Simulation summary

Compound & Symmetry & Case & expt. & Theory & Remark & Result \\
\hline
ordered SrZr$_{0.5}$Ti$_{0.5}$O$_{3}$ & C2/m & - & - & HSE06 & - & computed widest gap in the density of states around E$_{F}$ 4.173 eV; computed energy separation between the highest filled and lowest empty states 4.173 eV \\
ordered Hg$_{0.4}$Zn$_{0.6}$Se$_{0.8}$Te$_{0.2}$ & R3m & - & - & MS-B86bl & doubtful: it includes the strain energy of another functional's geometry & formation energy per atom -0.38 eV/atom \\
laurionite-type SrHOI & - & - & - & PBEsol+D3(BJ) & doubtful: it includes the strain energy of another functional's geometry & formation energy per atom -2.21 eV/atom \\
CaCu4Sb2 & P42/mnm & - & - & PBEsol & - & formation energy per atom -0.24 eV/atom \\
AuCu4 & I4/m & (110) surface, 8.3 Å film & Cu0.8Au0.2 (alloy): mean surface energy 1.16 J/m² (1123 K) & r2SCAN & - & surface energy 1.70 J m-2 \\
TiAgZnIn & P4mm & (110) surface, 8.4 Å film & - & v2-sregTM & - & near-Fermi-level density of states (DOS, window half-width ≈ 0.2 eV) 0.719 states/eV per atom \\
Rh3Ga4 & R-3m & Au substituting for Rh (14-fold site), 1 in 12 & - & HISS & - & near-Fermi-level density of states (DOS, window half-width ≈ 0.4 eV) 0.286 states/eV per atom \\
CdHg2Te3 & Pmm2 & neutral Cd vacancy, 24-atom cell, from the pure elements & - & LDA & doubtful: it includes the strain energy of another functional's geometry & energy of formation 2.45 eV \\
scandium orthoaluminate perovskite & - & Se at the O position (Se$_{O}$) (site 2 of 2), 1 out of 24 & - & r2SCAN & doubtful: the cell isn't fully relaxed & substitution energy E$_{sub}$ 7.76 eV \\
In$_{3}$Ga$_{3}$P$_{2}$As$_{4}$ & P1 & S at the As position (S$_{As}$) (site 3 of 4), 1 out of 8 & - & r2SCAN+D3(BJ) & doubtful & substitution energy E$_{sub}$ -0.14 eV \\
LaZrPd$_{2}$ & P4/mmm & (110) surface plane, slab thickness = 7.1 Å & - & AM05 & - & electron work function 2.41 eV \\
scandium monogermanide & Pnma & - & - & PBEsol & - & formation energy per atom -0.90 eV/atom \\
Sc$_{2}$ZrS$_{3}$ & P6$_{3}$/mmc & Hf at the Zr position (Hf$_{Zr}$), 1 out of 6 & - & N12 & - & near-Fermi-level density of states (DOS, window half-width ≈ 0.4 eV) 0.476 states/eV per atom \\
A15 elemental iron & - & - & Fe (phase not stated): saturation moment per atom 2.22 μB (bulk crystalline) & r2SCAN & - & net magnetic moment μ 2.68 μ_B/atom \\
InAlO$_{3}$ & R3 & neutral In vacancy (V$_{In}$) (3-fold site), periodic cell with 40 atoms & - & LDA & - & computed widest gap in the density of states around E$_{F}$ 2.272 eV; computed energy separation between the highest filled and lowest empty states 0.020 eV \\
BaSr$_{8}$Ca$_{4}$ & I4/m & (100) surface plane, slab thickness = 22.1 Å & - & SOGGA & - & electron work function 2.58 eV \\
UPt$_{2}$Si$_{2}$ & Fmmm & Nb at the U position (Nb$_{U}$), 1 out of 6 & - & PBEsol & - & substitution energy E$_{sub}$ 1.14 eV \\
WMnNi$_{2}$ & I4/mmm & - & - & PBEsol & - & frequency of the lowest Γ-point optical mode (negative values denote imaginary frequencies) 175.7 cm^-1 \\
Sc$_{2}$AlSi$_{2}$ & C2/m & Sb at the Si position (Sb$_{Si}$), 1 out of 12 & - & MS-B86bl & doubtful: it includes the strain energy of another functional's geometry & substitution energy E$_{sub}$ 0.62 eV \\
SrCa2Zn2Ga2 & R-3m & - & - & r2SCAN & doubtful & near-Fermi-level density of states (DOS, window half-width ≈ 0.4 eV) 0.364 states/eV per atom \\
Ti8Zn & I4/mmm & (001) surface, 7.8 Å film & - & r2SCAN & - & near-Fermi-level density of states (DOS, window half-width ≈ 0.2 eV) 1.138 states/eV per atom \\
ScPd & Cmcm & (110) surface, 9.4 Å film & - & MS-PBEl & doubtful: it includes the strain energy of another functional's geometry & surface energy 1.48 J m-2 \\
Cu$_{2}$CdGeSe$_{2}$Te$_{2}$ & Fmm2 & As at the Te position (As$_{Te}$), 1 out of 8 & - & LDA & - & substitution energy E$_{sub}$ 0.50 eV \\
TiPt$_{7}$ & C2/m & Nb at the Ti position (Nb$_{Ti}$), 1 out of 4 & - & SOGGA11 & doubtful: it includes the strain energy of another functional's geometry & substitution energy E$_{sub}$ 0.79 eV \\
Sc$_{2}$Fe$_{3}$Al & P6$_{3}$/mmc & - & - & r2SCAN & - & computed band gap 0.00 eV \\
ordered HfTe$_{1.5}$Se$_{1.5}$ & Pm & - & - & r2SCAN+D3(BJ) & - & cell volume per atom 26.3 Å³ per atom \\
GdLaO$_{2}$ & R$\bar{3}$m & - & - & rMS-RPBEl & - & net magnetic moment μ 1.71 μ_B/atom \\
GeSiCSn & Pmm2 & (010) surface plane, slab thickness = 16.9 Å & - & r2SCAN & - & computed band gap 0.00 eV \\
TiV$_{3}$Ru$_{8}$Ni$_{4}$ & I4/mmm & - & - & optB86b-vdW & - & computed band gap 0.00 eV \\
KLiTiCrSe$_{4}$ & P2/m & - & - & r2SCAN & - & unit-cell parameter a 6.601 Å; b-axis length 3.800 Å; length of lattice vector c 7.304 Å; density 4.389 g cm⁻³; average distance from each atom to its closest neighbor 2.683 Å; average bond length from K to its 6 closest atoms 3.074 Å \\
TiV$_{2}$Mn & Immm & (100) surface plane, slab thickness = 8.8 Å & - & r2SCAN & doubtful & surface energy 2.17 J m-2 \\
Ca2MgInO & P4/mmm & - & - & PBEsol & - & cell volume per atom 20.3 Å³ per atom \\